gas-phase electron-impact dissociative ionization VO(OH)$_{2}$ + e⁻ → OH⁺ + VO(OH) + 2e⁻
functional: r2SCAN-D4//ωB97X-D3(BJ)
remark: not checked against measurements
thermodynamic threshold energy at 0 K: 18.10 eV

pair of neutral Mn and Pb atoms in vacuum, lowest electronic state found, positive if the Pb end is positive
functional: scalar-relativistic r2SCAN
dipole moment at a separation of 0.35 Å: -0.74 D
dipole moment at a separation of 0.4 Å: 0.56 D
dipole moment at a separation of 0.45 Å: 1.16 D
dipole moment at a separation of 0.5 Å: -0.24 D
dipole moment at a separation of 0.6 Å: 1.25 D
dipole moment at a separation of 0.7 Å: 2.02 D

trimethylaluminum (TMA) adsorbed on clean Ru(0001), coverage 0.99 per nm², reacted: split into AlCH3 (on Ru) and 2 × CH3 (on Ru), 2 Al-C bonds opened
functional: rev-vdW-DF2
remark: the same calculation in r2SCAN+rVV10 missed its lab check; counts from the monomer, though the vapour can be largely dimers; other products may be lower
reaction energy for chemisorption from the gas, with reaction at the surface (negative = exothermic): -2.93 eV

Ni(iPr-dad)2 adsorbed on Ni/Si-terminated NiSi(111) precovered with 13.0 Si per nm², 1.54 nm² cell, iPr-dad: 1,4-diisopropyl-1,4-diazabutadiene
functional: rev-vdW-DF2
remark: this method missed its lab check on clean surfaces; the search may have missed a lower arrangement of the layer
E$_{ad}$ (negative = bound): -1.21 eV

gas-phase reaction Ir(MeCp)(CO)2 → Ir(MeCp)(CO) + CO
functional: ωB97M-V//PBE0-D3(BJ)
remark: not checked against measurements; a ground state's spin is unsure
bond dissociation enthalpy, ΔH_298: 270.8 kJ mol⁻¹
Gibbs free energy change of the reaction at 298 K and 1 bar: 221 kJ mol⁻¹
Gibbs free energy change of the reaction at 500 K and 1 bar: 186 kJ mol⁻¹
Gibbs free energy change of the reaction at 700 K and 1 bar: 152 kJ mol⁻¹

gaseous Mo(CF3)F5, name: pentafluoro(trifluoromethyl)molybdenum
functional: binary-encounter-Bethe (BEB) theory on Hartree-Fock orbitals with an ωB97M-V threshold
remark: not checked against measurements; Hartree-Fock's electronic state may differ from DFT's
maximum total electron ionization cross section σ$_{max}$: 11.7 Å²
position of the maximum in the electron ionisation cross-section: 129 eV

monoclinic HfO2 (P21/c), Si on Hf's site next to interstitial H, charge 0, spin 1/2, about C1 symmetry, nucleus: O with 3 Hf at 2.06 to 2.16 Å, 2.85 Å from the atom with the most spin
functional: DFT-HSE06
remark: this charge is never the stable one
Fermi contact hyperfine coupling a$_{iso}$ of ¹⁷O: -20.1 MHz
¹⁷O anisotropic HFCC A$_{aniso}$ (A∥ = A$_{iso}$ + 2A_aniso): -3.14 MHz
electric quadrupole interaction constant eQV_zz/h of O-17: -0.88 MHz
asymmetry parameter η: 0.69
net spin within the atom's Voronoi cell: 0.025 electrons
atomic s spin population ρ$_{s}$ (PAW sphere): 0.002 electrons

bare C54-TiSi2(001), F atom (bonded to N; one of 3 alike) of intact adsorbed NF3, coverage 0.64 per nm²
functional: RPBE ΔSCF on r2SCAN+rVV10 geometries
remark: its lab check passed, but had no case like this; the thin slab distorts; the surface is metastable, as it has a lower form; at best metastable, as a reacted form is lower
binding energy E$_{b}$ of the fluorine 1s level with respect to the Fermi energy after calibration to one experimental line: 686.62 eV

bare MgO(100), etch step *MgF + HF(g) → *MgF-F + H (on 1 O) (HF splitting its H-F bond; once the site has reacted with 1 HF), 1.41 nm² cell
functional: r2SCAN+rVV10
remark: the saddle may be that of another motion
ΔZPE‡ (relative to the adsorbed state): -0.01 eV
transition-state ZPVE relative to that of the separated reactants: 0.08 eV

amorphous phase of In-Ga-Zn-O with 1:1:2 cation stoichiometry, O atom (bonded to 3 Ga; 3.35 Å from the defect) at an O vacancy holding one H (charge -1; as H on metal; the missing O was bonded to 1 In and 2 Zn; nearest metals Zn at 1.6 Å, Zn at 1.9 Å, In at 2.0 Å, Zn at 3.0 Å and Zn at 3.1 Å)
functional: DFT-r2SCAN
remark: not checked against measurements; a learned potential made the glass; it may ionize in a larger cell; metals trap two of the electrons, and in HSE06 such forms are almost never as stable as charge +1; without the cell's charged background, about 0.2 eV higher per unit of positive charge; with the core hole its sign may differ
initial-state O 1s core-level shift (CLS) from the mean O binding energy in the defect-free film: 0.62 eV
initial-state O 1s core-level binding energy shift relative to the same atom in the defect-free structure: -0.03 eV

interstitial fluorine in amorphous indium gallium zinc oxide (In:Ga:Zn = 1:4:1), at a site where it rests at charge -1 as a fluoride ion, with F bonded to Ga at 1.96 Å, Zn at 2.11 Å, Fermi level at the conduction band minimum, against ½F2
functional: HSE06 (relaxed in HSE06)
remark: a learned potential made the glass; not checked against measurements; one site in one model
energy of formation for charge state -1: -3.07 eV

rhombohedral NbLiO$_{3}$ (R3c), Mo interstitial
functional: DFT-HSE06
remark: a lower state may be missing; an unsure finite-size correction; a charge may not be stable; the guest may have taken a host atom's site; this method missed its lab check on levels
E$_{ZPL}$ (hole capture, initial charge +5): 2.64 eV
Franck-Condon shift d$_{FC}$ for capture of a hole by a center of charge +5: 1.39 eV
mean phonon energy E$_{ph}$ for capture of a hole by the +5 charge state: 74 meV
lower bound to the Huang-Rhys S factor for hole capture at a centre in charge state +5: 18.8
ΔE$_{b}$ (classical, nonradiative hole capture, q = +5): 0.28 eV
vertical emission energy for radiative hole capture by the +5 state: 1.24 eV

Pca2₁ Hf$_{0.5}$Zr$_{0.5}$O$_{2}$ with 6.25% Sc on cation sites, compensated by vacancies on 1.56% of O sites, (111) film at +1% biaxial strain, one quasi-random Hf15Zr15Sc2O63 cell, uniform polarization reversal with oxygen crossing the cation planes, through Pbcm
functional: r2SCAN+rVV10
average anion displacement during polarization switching, measured against the cations: 0.724 Å
effective anion charge averaged over the switching path: -2.02 e

Rh (Fm-3m), free-standing 0.43 nm diameter [111] nanowire, 7 atoms per repeat, 300 K, current along the wire
functional: PBEsol on rescaled r2SCAN geometries
remark: not checked against measurements; functionals differ widely on its moments; a lower magnetic state may have been missed
ballistic quantum conductance at ΔE$_{F}$ = -0.2 eV: 2.71 G₀
ballistic quantum conductance at ΔE$_{F}$ = -0.1 eV: 0.992 G₀
ballistic quantum conductance at ΔE$_{F}$ = +0.1 eV: 1.46 G₀
ballistic quantum conductance at ΔE$_{F}$ = +0.2 eV: 1.33 G₀

gaseous TaCl4(acac), name: (acetylacetonato)tetrachlorotantalum
functional: ωB97M-V without VV10//ωB97X-D3(BJ)
remark: not checked against measurements
rotationally averaged electronic polarisability in the static limit: 25.8 Å3

fragmentation of adsorbed Al(CH$_{3}$)F into AlF and CH$_{3}$ adspecies on Al-terminated Al$_{3}$Ta(110)
functional: RPBE//rev-vdW-DF2
remark: this method puts whole depositions too far uphill
reaction energy for separately adsorbed reactants and products: 0.65 eV

amorphous phase of In-Ga-Zn-O with 3:2:1 cation stoichiometry, O atom (neighbours Ga at 1.82 Å (which has 3 O), In at 2.12 Å (5 O), In at 2.24 Å (6 O); 2.9 Å from the defect) at an O vacancy (charge +1; the missing O was bonded to 1 In and 2 Ga; nearest metals Ga at 1.8 Å, Ga at 2.1 Å, In at 2.6 Å, Ga at 3.3 Å and Zn at 3.6 Å)
functional: LAK on r2SCAN geometries
remark: not checked against measurements; a learned potential made the glass; it may ionize in a larger cell; this form is never the stable one in HSE06
¹⁷O isotropic hyperfine coupling constant: -57.4 MHz
¹⁷O HFC tensor principal value of least magnitude: -45.5 MHz
intermediate-magnitude principal component of the oxygen-17 hyperfine interaction: -46.4 MHz
largest-magnitude principal value of the ¹⁷O hyperfine tensor: -80.2 MHz

amorphous Si$_{3}$N$_{4}$ surface with 4.3 NH$_{2}$ nm⁻² and 4.3 NH nm⁻², WCl5 adsorbed, 1.16 nm² cell
functional: rev-vdW-DF2//r2SCAN+rVV10
remark: not checked against measurements; includes a surface proton's move; one patch of a glass that a learned potential made; the slab has a lower form
E$_{ads}$ of the molecule (negative = bound): -2.08 eV

rutile (TiO$_{2}$), defect pair of Al at the Ti position and an O vacancy, charge 0, spin 1/2, about C1 symmetry
functional: DD-PBE0 on HSE06 geometries
summed spin population Σρ(Al): 0.00 electrons
summed spin population Σρ(O): 0.05 electrons
summed spin population Σρ(Ti): 0.95 electrons

Ge dangling bond with mixed back-bonding (two O, one Ge) near GeO$_{2}$-covered Ge(001), model 2, 1.1 Å into the amorphous GeO2 from interface 1, total charge 0, reaction: Ge• + HF → Ge-F + H
functional: DFT-r2SCAN
remark: one path at one site in one model; an end point may not be fully relaxed; the path dips below its start; not checked against measurements
relative energy of the initial state (zero: separated neutral dangling bond and HF gas molecule): -0.25 eV

the Si-terminated fluorite NiSi2(111) / 7 atomic planes of N-terminated rock-salt TiN(111) / Si-terminated fluorite NiSi2(111) junction, listed from the bottom up, matched at 7:12:7 surface cells, strained by up to 1.9%, each crystal's close-packed rows turned from the last one's by 11° then 11°, the two leads aligned
functional: DFT-r2SCAN
remark: this method missed its lab check; an idealized interface
adhesive work between TiN and the NiSi$_{2}$ above it: 2.05 J/m2

Mo3Al (Pm-3n), (100) surface, outer planes as cut: AlMo2/Mo/AlMo2/Mo at depths of 0.0/1.2/2.5/3.7 Å
functional: RPBE//rev-vdW-DF2
remark: not checked against measurements
WF: 4.5 eV

H$_{3}$O⁺-assisted cleavage of the Si–N bond of Si(OH)F$_{2}$-NHSiH$_{3}$ (a Si3N4 model cluster) by HF in water, 3 further explicit waters, etchant at 1 mol/L, its parts already together, associative path
functional: ωB97M-V/SMD//B3LYP-D4
remark: this method missed its lab check; in ωB97M-V/SMD it lies below a neighboring minimum, so is no barrier from that side
ΔG(TS2, 2 H transfers) vs. separated reactants at 25 °C: 19.1 kJ mol⁻¹

an O vacancy near the interface of SiO2 on 4H-SiC(11-20), 2.2 Å into the amorphous SiO2 from interface 2, at a site bonded to 2 Si, Fermi level at the VBM of 4H-SiC, against O2 molecules
functional: HISS
remark: one site in one model; not checked against measurements
formation energy for a defect charge of +1: 7.36 eV
formation energy for a defect charge of 0: 6.21 eV

the gas-phase dissociative ionization e⁻ + MoOCl(NEt2) → MoO(NEt2)⁺ (rearranged) + Cl + 2 e⁻
functional: B2GP-PLYP-D3(BJ)//ωB97X-D3(BJ)
remark: not checked against measurements; a ground state's spin is unsure
thermodynamic threshold energy at 0 K: 11.10 eV

unsupported (0001) nanosheet of 6 cation layers taken from the wurtzite polymorph of AlN (P6_3mc), 2×2 cell, with 3 × (Cl⁻ added on the positive face and H⁺ added on the negative face) per 33 Å² cell
functional: HSE06 on r2SCAN+rVV10 geometries
remark: not checked against measurements
surface energy σ (mean of both faces, relative to the crystal and free HCl at 0 K): 0.1 J/m2
energy above the bulk hexagonal wurtzite phase (P63mc) plus free HCl at 0 K: 16.7 meV per cation

gas-phase ion-pair formation e⁻ + Ni(CO)3(CNMe) → Ni(CO)2(CNMe)⁻ + CO⁺ + e⁻, CNMe: methyl isocyanide
functional: B2GP-PLYP-D3(BJ)//ωB97X-D3(BJ)
remark: not checked against measurements
thermodynamic threshold energy at 0 K: 15.16 eV

amorphous InGaZnO4 (cooled at 3 K/ps), Ga atom (bonded to 4 O at 1.85 to 1.87 Å), defect-free, quenched sample 8
functional: LAK on r2SCAN geometries
remark: such values missed their lab check; a learned potential made the glass
⁷¹Ga quadrupolar coupling constant C_Q: 9.7 MHz

gaseous InHEt, name: ethylhydridoindium
functional: ωB97X-D3(BJ)
In–H interatomic distance (central atom to ligand): 1.763 Å
In–C interatomic distance (central atom to ligand): 2.187 Å
C–In–H angle: 119 deg

self-trapped holes (a peroxide at charge +2) in amorphous In-Ga oxide (In:Ga = 1:1), on atoms within a few Å of an O site at the top of the valence band, originally bonded to In at 2.00 Å, In at 2.04 Å
functional: DFT-r2SCAN
remark: a learned potential made the glass; not checked against measurements, and a related check on crystals missed; a single hole may be bound too weakly; one site in one model; includes a lasting rearrangement of the glass; the holes would rather be in the valence band
correlation energy U including structural relaxation: -0.37 eV

AuCu I, (111) top surface, current in that plane and perpendicular to [1-10], single crystal with fully diffuse surfaces
functional: RPBE + a Boltzmann size-effect model
remark: not checked against measurements; its bulk resistivity comes from a calculation that missed its lab check; the lattice has imaginary phonons at 295 K in one or more functionals
square-wire resistivity at 295 K and 5 nm linewidth: 18.6 μΩ·cm
square-wire resistivity at 295 K and 10 nm linewidth: 11.4 μΩ·cm
square-wire resistivity at 295 K and 20 nm linewidth: 7.55 μΩ·cm

AlZnY (P6$_{3}$/mmc), r2SCAN structure
functional: r2SCAN + spin-orbit coupling
ballistic-limit conductance per cross-sectional area, current crossing the (0001) plane: 0.380 ×10¹⁵ S/m²
ballistic-limit conductance per cross-sectional area, current crossing the (10$\bar{1}$0) plane: 0.482 ×10¹⁵ S/m²
ballistic-limit conductance per cross-sectional area, current crossing the (11$\bar{2}$0) plane: 0.502 ×10¹⁵ S/m²
ballistic-limit conductance per cross-sectional area, current crossing the (10$\bar{1}$1) plane: 0.491 ×10¹⁵ S/m²